Simulation summary

| Compound | Symmetry | Case | Theory | Remark | Result | lab value |
|---|---|---|---|---|---|---|
| unsupported (-101) nanosheet comprising 8 cationic layers of m-HfO2 (P21/c) | - | H2O uptake: 3 per 35 Å² per face | r²SCAN+rVV10 | this method missed its lab check | surface formation energy (mean of both faces, relative to the crystal and free H2O at 0 K) -0.26 J/m²; binding energy per adsorbed H2O relative to the pristine film (negative for favorable binding) -1.521 eV | - |
| a free-standing (100) film of 4 cation layers cut from α-PbO2-type (Pbcn) GeO2 | - | indexed on a 4.3 × 5.3 × 4.8 Å cell, bare | one-shot HSE06 on r²SCAN+rVV10 orbitals and geometries | not checked against measurements | surface formation energy (mean of both faces) 1.64 J/m²; total energy minus that of the bulk rutile (P42/mnm) phase 765.2 meV per cation; bulk transformation energy from rutile (P42/mnm) to the polymorph from which the slab was cut 115 meV per cation | - |
| a free-standing (0001) film of 6 cation layers cut from layered hexagonal (P63/mmc) ZnO | - | indexed on a 3.4 × 3.4 × 4.4 Å cell, bare | PBEsol on r²SCAN+rVV10 geometries | not checked against measurements | surface formation energy (mean of both faces) 0.47 J/m²; energy relative to bulk wurtzite (P63mc) 221.0 meV per cation; energy of the crystal that it was cut from relative to the bulk wurtzite (P63mc) phase 122.7 meV per cation; magnitude of the vacuum potential step across the slab 0.01 eV | - |
| Pd2Si | P-62m | (10-11) surface, outer planes as cut: Pd/Pd/Pd/Pd at depths of 0.0/0.5/0.8/1.1 Å | r²SCAN+rVV10//rev-vdW-DF2 | not checked against measurements | surface formation energy (at mid-range chemical potentials) 2.39 J/m² | - |
| unsupported (001) nanosheet comprising 4 cationic layers of m-ZrO2 (P21/c) | - | 2 × (O → 2 F) per face per cell, cell area 27 Å² | PBEsol on r²SCAN+rVV10 geometries | not checked against measurements | surface formation energy (mean of both faces, relative to the crystal and free HF and H2O at 0 K) -0.91 J/m²; energy above the monoclinic bulk (space group P21/c), with HF and H2O referenced to the free molecules at 0 K -382.6 meV per cation; reaction energy relative to the bare film per O replaced by 2 F, consuming HF and releasing H2O (negative if favorable) -2.040 eV; magnitude of the vacuum potential step across the slab 0.01 eV | - |
| Ru | P63/mmc, #194 | (30-34) surface plane, miscut from (10-11), no reconstruction, short first interlayer spacing on the terrace, second-lowest-energy step-edge termination (PBEsol), minimum coordination number 7 at Ru | DFT (PBEsol) | not checked against measurements | surface formation energy 3.50 J/m² | - |
| free-standing (001) slab of polar orthorhombic (Pca21) Hf0.5Zr0.5O2 with 3 cation layers | - | polar axis along c, alternating Hf and Zr planes, 1 OH⁻ adsorbed on the positive surface and 1 H⁺ on the negative surface per 26 Å² cell | r²SCAN+rVV10 | not checked against measurements | surface formation energy (mean of both faces, relative to the crystal and free H2O at 0 K) 1.47 J/m²; formation energy relative to monoclinic P21/c bulk and gas-phase H2O at 0 K 846.2 meV per cation; bulk energy of the parent phase with respect to monoclinic P21/c bulk 39.3 meV per cation; ΔE per surface charge pair added by H2O uptake, vs. the bare slab (negative if favorable) -3.560 eV | - |
| freestanding anatase (I41/amd) TiO2 (110) slab with 13 cation layers | - | nothing adsorbed on either face | one-shot HSE06 on r²SCAN+rVV10 orbitals and geometries | not checked against measurements | surface formation energy (mean of both faces) 1.23 J/m² | - |
| a free-standing (001) film of 8 cation layers cut from θ (C2/m) Al2O3 | - | indexed on a 11.8 × 2.9 × 5.6 Å cell, bare | PBEsol on r²SCAN+rVV10 geometries | not checked against measurements | surface formation energy (mean of both faces) 1.92 J/m²; energy relative to the bulk α (corundum, R-3c) phase 350.6 meV per cation; energy of the crystal that it was cut from relative to the bulk α (corundum, R-3c) phase 94.7 meV per cation; magnitude of the vacuum potential step across the slab 0.00 eV | - |
| RuSi | Pm-3m, #221 | (211) surface plane | optB88-vdW//rev-vdW-DF2 | not checked against measurements | surface formation energy 1.93 J/m² | - |
| NbAl3 | I4/mmm, #139 | (110) surface plane, outer planes as cut: AlNb/Al2/AlNb/Al2 at depths of 0.0/1.4/2.7/4.1 Å, axes: 3.8 × 3.8 × 8.6 Å | r²SCAN+rVV10//rev-vdW-DF2 | not checked against measurements | surface formation energy (at mid-range chemical potentials) 2.95 J/m² | - |
| Cu | Fm-3m | (650) surface, unreconstructed, vicinal to (110) | RPBE on rescaled PBEsol geometries | not checked against measurements | surface formation energy 1.33 J/m² | Cu (fcc, Fm-3m): mean surface energy 1.75 J/m² |